Simulation summary

According to r2SCAN+U, CaNiO4Sc (No. 4) has a total magnetic moment per atom of 0.00 Bohr magnetons per atom.
At the r²SCAN level, Cu6Sn (No. 12) shows a total magnetic moment per atom of 0.00 Bohr magnetons per atom.
At the r²SCAN level, FeO4Ru (No. 109) shows a total magnetic moment per atom of 0.00 Bohr magnetons per atom.
According to r2SCAN+U, NaFe4In5Mo6O32 (P1) (remark: the magnetic order is undecided) has a total magnetic moment per atom of 0.04 Bohr magnetons per atom.
According to r²SCAN, MoN4Y2 (No. 14) has a total magnetic moment per atom of 0.00 Bohr magnetons per atom.
According to r2SCAN+rVV10, BeSb2 (No. 166) has a total magnetic moment per atom of 0.00 Bohr magnetons per atom.
According to r²SCAN, AuBa6Hf4O18Sc (No. 71) has a total magnetic moment per atom of 0.00 Bohr magnetons per atom.
According to r²SCAN, CaAs2 (C2/m) has a total magnetic moment per atom of 0.00 Bohr magnetons per atom.